{"formula": "H-passivated Ge(111) (one H per top Ge atom) in which 7.2 H/nm² have been swapped for Br", "case": "cell area 1.25 nm²", "xc": "r2SCAN+rVV10", "remark": "from a provisional projection", "mean ICOHP of the intact back bonds to Ge before the modification (surface Ge bonded to 1 Br of the added atoms) [eV]": -5.29, "mean ICOHP of the intact back bonds to Ge after the modification (surface Ge bonded to 1 Br of the added atoms) [eV]": -5.26}